When a K_Ni center in orthorhombic Ni2Si (dinickel silicide) [Pnma] (the lowest of the inequivalent sites) is calculated with PBEsol on r²SCAN geometries (remark: not checked against measurements), the K impurity formation energy, referenced to bulk K and bulk Ni is 6.31 eV.